Simulation summary

| crystal | space group | case | experiment | theory | result |
|---|---|---|---|---|---|
| Sc5CuSe2S6 | No. 160 | - | - | DFT-r2SCAN | formation energy from the elements -1.91 eV per atom |
| hexagonal TaB2 (10-11) surface | - | film 8.3 angstroms in thickness | TaB2 (P6/mmm): work function = 4.06 eV (extrapolated to 0 K from linear high-temperature dependence) | DFT-PBEsol | work function φ 4.47 eV |
| RuNi | No. 156 | copper substituting for nickel (CuNi) (site 3 of 4), with 6.25% copper | - | DFT-HSE06 | DOS near EF (about ±0.4 eV) 0.705 states/eV per atom |
| Fe13Ge3 | No. 221 | manganese substituting for germanium (MnGe), site fraction 1/6 | - | DFT-PBEsol | substitutional energy 0.85 eV |